Simulation summary

Task: estimate the r²SCAN result for L21 Co2NbAl (331).
Answer: WF 4.40 eV

Q: What does G₀W₀@r2SCAN (with r2SCAN's spin-orbit coupling added) give for Sc3Ga5O12 in Ia-3d?
A: The computed minimum direct band gap (G0W0+SOC) is 6.28 eV and the computed direct QP gap minus fundamental QP gap (G_0W_0, SOC included) is 0.00 eV.

Task: estimate the r2SCAN+rVV10 result for Zn5In2Te8 in I-4m2.
Answer: formation energy -0.49 eV atom⁻¹

Task: estimate the r2SCAN+rVV10 result for tetragonal AgInS2 (110).
Answer: ionization potential 6.10 eV

Task: estimate the HSE06 result for NbSbO5 in C2/c.
Answer: computed Eg^dir 4.22 eV and computed Eg (with SOC) 3.83 eV

Q: What does r²SCAN give for the (001) surface of RbNaS in P4/nmm?
A: The surface formation energy is 0.20 J m-2.

Task: estimate the r²SCAN result for CaMgAg in Pnma.
Answer: net spin moment 0.00 μB per atom

Q: What does r²SCAN give for Ba2AgAu2 (20-1) in C2/m?
A: The surface formation energy is 0.44 J m-2.

Task: estimate the PBEsol+DMFT at 600 K with a fixed double counting result for MnNi7 in Fm-3m.
Answer: magnetic-ion contribution to the states at the poorer edge of the DMFT gap (0 if there is no gap or a wide band sets it) 0.00 %

Q: What does r2SCAN+rVV10 give for AgCuZnGeTe4 (211) in I-4?
A: The surface formation energy is 0.47 J m-2.

Task: estimate the HSE06 result for Ba6Y2In4O15 in P2/c.
Answer: computed energy gap 3.46 eV

Q: What does r²SCAN give for Mg7Pt2Au2 in Imm2?
A: The rigidity modulus is 30 GPa and the Young's modulus E is 80 GPa.

Q: What does r²SCAN give for Sc4Sn3 in I-43d?
A: The net spin moment is 0.00 μB per atom.

Task: estimate the r²SCAN result for NbRhSb in F-43m.
Answer: computed energy gap 0.00 eV

Task: estimate the PBEsol+DMFT at 600 K, paramagnetic result for Cr3GaN in P-4m2.
Answer: m*/m_band (DMFT) 3.47, DMFT-calculated electronic heat capacity coefficient per f.u. 47.4 mJ/(mol K²), instantaneous local moment (DFT+DMFT) 2.731 Bohr magnetons, long-lived local magnetic moment (DMFT) 1.88 Bohr magnetons and band gap of the paramagnetic state from DMFT 0.0 eV

Task: estimate the r²SCAN result for AlSbO3 in R-3.
Answer: net spin moment 0.00 μB per atom